Simulation summary

Crystal & Symmetry & System & Functional & Remark & Result \\
\hline
substitutional P on the Ni site in amorphous Ni60Nb40 & - & sample mean, one value per site & PBEsol on r2SCAN geometries & not checked against measurements; a learned potential made the glass; only 2 sites gave a value; sites were chosen for an easy hop of the host's atom & barrier to hop into a neighbouring Ni vacancy 0.23 eV \\
amorphous In-Zn-O with In:Zn = 1:2 & - & O atom (bonded to 3 In and 1 Zn; 3.34 Å from the defect) at interstitial H (charge -1; as a hydroxyl; nearest metals Zn at 2.4 Å, Zn at 2.4 Å, In at 2.6 Å, In at 2.7 Å and Zn at 2.7 Å) & r²SCAN & such values missed their lab check; a learned potential made the glass; it may ionize in a larger cell; metals trap two of the electrons, and in HSE06 such forms are almost never as stable as charge +1; includes a lasting rearrangement of the glass & quadrupole coupling C_Q of ¹⁷O 2.01 MHz; field-gradient asymmetry η 0.78 \\
clean (100) surface of MgO & - & surface Mg atom (bonded to 5 O, and to F of the adsorbate; 0.1 Å above the adsorbate-free surface's top heavy atom) beside reacted NF3 (split into FN (on Mg and O) and 2 × F (on Mg)), areal coverage of 0.71 per square nanometer & PBEsol ΔSCF on r2SCAN+rVV10 geometries & its lab check passed, but had no case like this; its calibration, in a metal, may not carry over; other products may be lower & core-level Mg 2p3/2 binding energy (from the vacuum level of the adsorbate-free surface, calibrated to one measured line) 53.98 eV \\
silicon-I & - & pair made of interstitial Li and Pt at a substitutional site, spin-polarized, total moment 1 μB at charge state 0 and 2 μB at charge state -1 & r²SCAN & the spin is unsure & mass-weighted displacement ΔQ between the charge states (0/-1) 1.43 amu^½ Å; largest displacement of an atom between the charge states (0/-1) 0.09 Å \\
iridium monosilicide & Pnma, #62 & Ni impurity, chemical-potential range limited by precipitation of the pure elements or by vacancies forming spontaneously, without other compounds as competing phases & r²SCAN & this method missed its lab check; this route is in doubt & equilibrium activation energy of diffusion by Ir vacancies, from its most stable site (Ir-rich) 4.84 eV; equilibrium activation energy of diffusion by Si vacancies, from its most stable site (Ir-rich) 3.57 eV; equilibrium activation energy of diffusion by Ir vacancies, from its most stable site (Si-rich) 3.37 eV; equilibrium activation energy of diffusion by Si vacancies, from its most stable site (Si-rich) 7.95 eV \\
the gas-phase protolysis Al(CH3)I2 + HI → AlI3 + CH4 & - & - & transition-state theory with Eckart tunneling on PW6B95-D3(BJ)//ωB97X-D3(BJ) & the same calculation in ωB97M-V missed its lab check on rates & log10 of the rate constant in cm³ molecule⁻¹ s⁻¹ (100 °C, high-pressure limit) -16.7; log10 of the rate constant in cm³ molecule⁻¹ s⁻¹ (200 °C, high-pressure limit) -16.1; log10 of the rate constant in cm³ molecule⁻¹ s⁻¹ (300 °C, high-pressure limit) -15.7; log10 of the rate constant in cm³ molecule⁻¹ s⁻¹ (400 °C, high-pressure limit) -15.5 \\
MoF6 adsorbed on Mo(321) precovered with 10.8 O per nm² & - & 1.11 nm² cell & r2SCAN+rVV10//rev-vdW-DF2 & the same calculation in rev-vdW-DF2 missed its lab check on clean surfaces; the layer rearranges into a higher form than its reference, and a lower one may exist; it may split as it lands & adsorption energy (negative if bound) -2.29 eV \\
glassy ZrSiO4 & - & one H2O molecule, at one cell's bottleneck, in a ring of 1 Zr, 6 Si and 7 O atoms, centred 1.88 Å from the nearest atom of the undisturbed glass, closest contact H to O 1.92 Å & r2SCAN+rVV10 & a learned potential made the glass; for the intact gas, which may also react with the glass; a lower path may be missing & length of the hop over the barrier 1.9 Å; largest net move of an atom of the glass in the hop over the barrier 0.5 Å; barrier of that single hop from its shallower side (at coarser settings) 0.04 eV; barrier of that single hop from its deeper side (at coarser settings) 0.76 eV \\
niobium disilicide & P6222, #180 & vacancy-mediated Al diffusion, on the Si sublattice, in a pair with one Si vacancy & PBEsol on r2SCAN geometries & the same calculation in r2SCAN missed its lab check & activation energy of diffusion at a fixed vacancy concentration 0.82 eV \\
SiO2 (amorphous, ordinary density, from bond switching) & - & reaction Si-O + HBr → Si-Br + H-O of one molecule with one Si-O bond, at one Si–O–Si linkage of 133°, 1.63 Å breaking bond selected for a low-energy final state, target Si bonded to 4 O, leaving O to 2 Si & rev-vdW-DF2 on r2SCAN+rVV10 geometries & not checked against measurements; the glass is a bond-switching model & energy of the molecule beside the bond before it reacts (relative to the free gas and the empty glass) -0.45 eV \\
the reaction Mo(NH3)P(PF3)4* → Mo(NH3)(PF3)4* + P* on Mo/N-terminated β-Mo2N(001) & - & - & rev-vdW-DF2 & - & Mo-P distance in the transition state (breaking bond) 3.54 Å; magnitude of the transition state's imaginary frequency (rigid slab) 36 cm-1; net Bader charge on the adsorbate in the transition state -1.35 e; zero-point correction to the forward barrier -0.02 eV \\
cleavage of the Si–H bond in Si(SiH3)2F-H (Si cluster model) by aqueous NH2O⁻ & - & 3 additional explicit water molecules, 1 M etchant, associative mechanism & PBE0-D3(BJ)/SMD//B3LYP-D4 & this method missed its lab check; no saddle was found, so a constrained structure stands in for it & Gibbs energy of the first transition state relative to the separated reactants (Si-O forms and H transfer, 25 °C) 28.1 kJ/mol \\
VN(001)/w-Al0.67Sc0.33N(0001)/VN(001) heterostructure under short-circuit boundary conditions & - & 8-cation-layer film, minority cations ordered in zigzag chains, NaCl-type VN electrodes strained to the film's lattice, monodomain, sharp interfaces & r2SCAN+rVV10 & the same calculation in HSE06 missed its lab check; sensitive to spin & electron barrier (interface that the polarization points away from) 1.43 eV; electron barrier (interface that the polarization points toward) 0.62 eV; hole barrier (interface that the polarization points away from) 1.58 eV; hole barrier (interface that the polarization points toward) 2.39 eV \\
SiMe3(NMe2) adsorbed on bare zinc-blende ZnS(110) & - & intact molecule, surface coverage 0.82 nm^-2 & r2SCAN+rVV10 & this method missed its lab check & adsorption energy (negative if bound) -1.11 eV \\
monoclinic gallium oxide & - & Ga-site Co, on Ga bonded to 6 O at 2.00 Å on average, magnetization 0 μB per cell at charge 0 and 1 μB per cell at charge -1, not the lowest-energy form at charge -1 & HISS & the spin is unsure; a lower electronic state was found; this method missed its lab check & transition level above valence band (0/-1) 3.56 eV; transition level below conduction band (0/-1) 1.83 eV \\
the reaction Co(tmeda)Cl2* + O* → Co(CH3N(CH3)CH2CHN(CH3)CH3)Cl2* + OH* on Co(0001) & - & tmeda: tetramethylethylenediamine & r2SCAN+rVV10//rev-vdW-DF2 & this method puts whole depositions too far uphill; a bond is so stretched that an adsorbate may be little more than its pieces & reaction energy (each species adsorbed separately) 1.13 eV \\
an O vacancy in amorphous InGaZnO4 of low density (5.24 g/cm³) & - & Fermi level at the conduction band minimum, against ½O2 & HSE06 & a learned potential made the glass; not checked against measurements & standard deviation over samples of the formation energy at the most stable site (charge +2) 0.28 eV \\
O vacancy near the interface of amorphous SiO2 on monolayer MoS2 & - & within a-SiO2, 5.1 Å beyond interface 1, first shell of 2 Si & HSE06+D3(BJ) & one site in one model & net spin moment (charge state +1) 1 μB; shortest distance across the vacancy, Si-Si (charge state +1) 3.51 Å; largest Hirshfeld spin of one atom, on Si (charge state +1) 0.61 μB \\
gas-phase reaction Cu(acac)(PH3) → Cu(acac) + PH3 & - & acac: acetylacetonato & a collision-limit estimate on r2SCAN-D4//PBE0-D3(BJ) & not checked against measurements & log10 of an upper bound on the high-pressure rate constant in s⁻¹ (200 °C) -0.7; log10 of an upper bound on the high-pressure rate constant in s⁻¹ (300 °C) 2.4; log10 of an upper bound on the high-pressure rate constant in s⁻¹ (400 °C) 4.6 \\
4H-SiC (P63mc) with In on 0.781% of the C sites (3.8×10²⁰ cm⁻³) & - & periodic array of neutral dopants, site beside 4 Si (hexagonal), at the undoped r2SCAN lattice, site symmetry 3m, no spin-orbit coupling & TASK on r2SCAN geometries & not checked against measurements & theoretical band gap of the undoped host 2.955 eV \\
Mn ad-cluster of 2 atoms on Ag(111) & - & prior to any reaction with the substrate & r2SCAN+rVV10 & this method missed its lab check; its magnetic state differs between methods & energy of the heaped or upright form less the flat-lying form 1.42 eV \\
reaction Ni(Me-amd)2* → Ni(CH3NC(CH3)NCH2)(Me-amd)* + H* on Al/Ni-terminated NiAl(110) precovered with 21.9 Ni per nm² & - & 1.64 nm² cell, Me-amd: N,N'-dimethylacetamidinate & harmonic transition-state theory on optB88-vdW//rev-vdW-DF2 & the same calculation in rev-vdW-DF2 missed its lab check on clean surfaces' barriers; the program warned about an electronic state; may be too fast, as any rise to the separated fragments isn't counted & log10 of the reaction probability per collision from the gas (300 °C) 0.0 \\
O_i defect in amorphous In-Ga-Zn oxide, cation ratio In:Ga:Zn = 1:1:2 & - & site hosting a peroxo group at defect charge 0, one O having Ga neighbors at 1.97 and 2.05 Å, its partner Ga at 1.92 Å and Zn at 1.95 Å & HISS & a learned potential made the glass; not checked against measurements, and a related check on crystals missed; a single hole may be bound too weakly; one site in one model; includes a lasting rearrangement of the glass; a lower form of another sort isn't counted & effective correlation energy U -1.30 eV \\
bixbyite indium oxide & - & pair made of a vacancy on the In sublattice and In-site Mg, first In site 6-coordinate by O, mean 2.18 Å, second In site 6-coordinate by O, mean 2.19 Å, spin-only moments 3 μB (charge +1) and 2 μB (charge 0) & HISS & the same atoms are lower as another defect; the host also self-traps holes; such barriers missed their lab check, and real ones can be far lower & Marcus capture barrier (hole capture at charge 0) 0.00 eV \\
gas-phase reaction Pt(CH2CHCH2)2 + HBr → Pt(CH2CHCH2)Br + CH3CHCH2 & - & - & ωB97X-D3(BJ) & - & reaction entropy at 298 K and 1 bar 53.6 J/(mol K); zero-point contribution to the reaction enthalpy 9.7 kJ/mol \\
amorphous In-Ga oxide (In:Ga = 1:2) & - & O atom (neighbours Ga at 1.79 Å (which has 4 O), Ga at 1.83 Å (4 O), In at 2.08 Å (5 O)), defect-free, quenched sample 7 & r2SCAN ΔSCF & not checked against measurements; a learned potential made the glass & core-level O 1s binding-energy shift (relative to its element's mean in the defect-free film) 0.67 eV \\
H on RuAl(100), Al-terminated and precovered with 11.2 H adatoms/nm² & - & surface cell area 1.61 nm² & r2SCAN+rVV10//rev-vdW-DF2 & the same calculation in rev-vdW-DF2 missed its lab check on clean surfaces & formation energy (against H2(g)) -0.15 eV \\
lone tantalum adatom on a hexagonal BN monolayer & - & - & r2SCAN+rVV10 & this method missed its lab check on barriers; assumes that the spin changes freely along the path; functionals disagree on its spin & hopping diffusion barrier in the easiest direction 0.182 eV \\
aqueous-phase Si–N bond breaking by HF in silicon nitride modeled by the Si(NH2)3-NH2 cluster & - & without additional explicit water molecules, etchant 1 mol L⁻¹, associative route & ωB97M-V/SMD//B3LYP-D4 & this method missed its lab check; the change with temperature is unreliable; ωB97M-V's Si-N barriers are far below those from measured etch rates & Gibbs energy barrier at 80 °C (largest rise from the reactants or any minimum reached first) 32.5 kJ/mol; log10 of the Eyring rate per bond in s⁻¹ (80 °C, 1 mol/L of etchant) 8.1 \\
gaseous SiHBrI & - & name: bromoiodosilyl radical & binary-encounter-Bethe (BEB) theory on G0W0 levels//ωB97X-D3(BJ) & this method missed its lab check & peak total electron-impact ionization cross section 13.7 Å² \\
diffusion of the pair of substitutional S and a vacancy on Si sites along the coincidence interface of Si-terminated CoSi2(111) with Si-terminated 3C-SiC(111) & - & 9:13 supercell match, relative rotation 13.9°, with the strain (1.5% and 1.5%) applied to SiC & RPBE & the same calculation in r2SCAN missed its lab check; an idealized interface & segregation energy from the same defect in bulk CoSi2 (negative if bound) -1.50 eV \\
SH/H-terminated Ge(100)-(2×1) (one of each per dimer, all SH on the same side of the dimer row) & - & band of the Ge-S stretch of SH bonded to Ge (2 modes per cell) at the reacting site before the step S-H* + SiMe3(NMe2) → S-SiMe3* + HNMe2, cell area 1.3 nm² & r2SCAN+rVV10 & - & harmonic wavenumber (intensity-weighted mean) 376 cm-1; harmonic wavenumber with D in place of H 372 cm-1 \\